## baddeleyite-type HfO2, tungsten–vacancy defect pair (WHf–VO), charge +2, spin 1, on the O site with 3 Hf at a mean 2.08 Å, about C1 symmetry, nucleus: O with 1 W at 2.00 Å and 2 Hf at 2.12 to 2.14 Å, 2.0 Å from the atom with the most spin
PBEsol on HSE06 geometries results
remark: the sign means little, as η is near 1
quadrupole coupling eQVzz/h of ¹⁷O: 2.63 MHz